Simulation summary

When Mg on In's site next to P on In's site in zinc-blende InP (F-43m) (in its lowest form at each charge) is calculated with DD-r²SCAN, the relaxation volume (charge state -1, electron reservoir at the VBM) is -14.4 Å³, the charge-state -1 relaxation volume, Fermi level pinned to the conduction band edge is -28.5 Å³, the lower bound over defect orientations of the formation energy change per unit tensile biaxial strain in the (001) plane, charge -1, Fermi level at VBM is 54 meV/%, the max. slope of formation energy vs. (001) biaxial tensile strain across orientational variants of the defect, q = -1, E$_F$ = VBM is 60 meV/%, the strain derivative of the defect formation energy for uniaxial stress along [110] (tensile strain positive), charge state -1, E$_F$ at the VBM, minimum over defect orientations is -4 meV/% and the formation energy change per unit tensile strain under [110] uniaxial stress, highest value over orientations, q = -1, E$_F$ at the valence band maximum is 64 meV/%.
We ran DFT (PBEsol) on an interstitial He atom in cubic yttrium oxide (ground-state configuration along the migration path) (remark: not checked against measurements) and found that its relaxation volume in charge state 0 is 2.0 Å³.
We ran DFT (r2SCAN) on a vanadium atom occupying a Si lattice site paired with an As atom occupying a Si lattice site in 4H-silicon carbide (ground-state structure at each charge state q) (remark: not checked against measurements) and found that its relaxation volume in charge state 0 is 7.9 Å³, its rate of change of formation energy with (001) in-plane biaxial tensile strain at charge 0 is -231 meV/%, its dE_f/dε for uniaxial stress ∥ [100] (ε > 0 in tension, q = 0, min. over orientations) is -93 meV/% and its dE_f/dε for uniaxial stress ∥ [100] (ε > 0 in tension, q = 0, max. over orientations) is -92 meV/%.
We ran DFT (r2SCAN) on an interstitial H atom paired with an Y atom occupying a Hf lattice site in ordered Hf$_{0.5}$Zr$_{0.5}$O$_2$ (No. 7) (ordered alloy, ground-state structure in each charge state) (remark: not checked against measurements) and found that its relaxation volume (charge state +1, electron reservoir at the VBM) is 9.1 Å³ and its charge-state +1 relaxation volume, Fermi level pinned to the conduction band edge is 11.2 Å³.
We ran DD-r²SCAN on a vacant Ga site paired with a Te atom occupying an As lattice site in gallium arsenide (ground-state structure at each charge state q) (remark: the spin is unsure) and found that its relaxation volume in charge state 0 is -2.0 Å³, its minimum dE_f/dε over defect orientations for biaxial tensile strain in the (001) plane, charge state 0 is -4 meV/%, its maximum dE_f/dε over defect orientations for biaxial tensile strain in the (001) plane, charge state 0 is 18 meV/%, its dE_f/dε for uniaxial stress ∥ [110] (ε > 0 in tension, q = 0, min. over orientations) is -21 meV/% and its dE_f/dε for uniaxial stress ∥ [110] (ε > 0 in tension, q = 0, max. over orientations) is 22 meV/%.
We ran hybrid DFT (HSE06) on a La atom occupying a Zr lattice site paired with a C atom occupying an O lattice site in monoclinic zirconia (No. 14) (ground-state structure at each charge state q) (remark: not checked against measurements) and found that its relaxation volume (charge state -1, electron reservoir at the VBM) is 17.2 Å³, its charge-state -1 relaxation volume, Fermi level pinned to the conduction band edge is 17.8 Å³, its ∂E^f/∂ε$_{biax}$, (001) plane, tensile ε > 0, q = -1, E$_F$ = VBM is -284 meV/% and its strain derivative of the defect formation energy under uniaxial tension along [100], charge state -1, Fermi level at the VBM is -69 meV/%.
When a vanadium atom occupying a Sn lattice site in rutile tin dioxide (ground-state structure at each charge state q) is calculated with DD-r²SCAN (remark: not checked against measurements), the relaxation volume (charge state -1, electron reservoir at the VBM) is -2.2 Å³ and the charge-state -1 relaxation volume, Fermi level pinned to the conduction band edge is -10.8 Å³.
When N on O's site next to Y on Hf's site in HfSiO4 (I41/amd) (in its lowest form at each charge) is calculated with hybrid DFT (HSE06) (remark: the pair may not be bound; not checked against measurements), the relaxation volume (charge state -1, electron reservoir at the VBM) is 11.6 Å³ and the charge-state -1 relaxation volume, Fermi level pinned to the conduction band edge is 7.7 Å³.